1. amorphous InGaZnO₄ cooled from the melt at 270 K/ps, In atom (with a share of the trapped electrons; neighbours O at 2.15, 2.19, 2.33 and 2.42 Å; nearest metal Zn at 2.72 Å; 2.77 Å from the defect) at an O vacancy holding one H (charge -1; as H on metal; the missing O was bonded to 2 In and 2 Ga; nearest metals Ga at 2.1 Å, In at 2.4 Å, Ga at 2.4 Å, In at 2.8 Å and In at 3.2 Å): DFT (r2SCAN) (remark: such values missed their lab check, which had only other elements; a learned potential made the glass; it may ionize in a larger cell; metals trap two of the electrons, and in HSE06 such forms are almost never as stable as charge +1; includes a lasting rearrangement of the glass) quadrupole coupling C_Q of ¹¹⁵In -223 MHz, field-gradient asymmetry η 0.87